Computed values

The Li–Si complex (LiZn–SiZn) in zinc(II) oxide (charge +1, atom: Li with 4 O at 1.92 to 2.22 Å, part of the defect) was studied in r²SCAN ΔSCF (remark: such values missed their lab check, which had only other elements), where its Li 1s core-level binding energy shift relative to substitutional Li on the Zn site in charge state -1 equals 1.12 eV, its Li 1s BE shift due to initial-state effects, relative to the Li-on-Zn defect at q = -1 equals 1.07 eV and its final-state component of the Li 1s CLS (vs. Li_Zn with q = -1) equals 0.05 eV.
The B–Li complex (B_Si–Li_i) in alpha-quartz silicon dioxide (charge 0, atom: Li with 4 O at 1.87 to 2.05 Å and 1 B at 2.42 Å, part of the defect) was studied in PBEsol ΔSCF on r²SCAN geometries (remark: such values missed their lab check, which had only other elements), where its Li 1s core-level binding energy shift relative to interstitial Li in charge state +1 equals -1.48 eV.
Within PBEsol ΔSCF on r²SCAN geometries, the Ga–Li complex (Ga_Si–Li_i) in elemental silicon (charge 0, atom: Li with 1 Ga at 2.39 Å and 9 Si at 2.48 to 2.79 Å, part of the defect) (remark: such values missed their lab check, which had only other elements; one k-point can split like atoms by about 0.3 eV) is found to have a Li 1s core-level binding energy shift relative to interstitial Li in charge state +1 of -0.47 eV.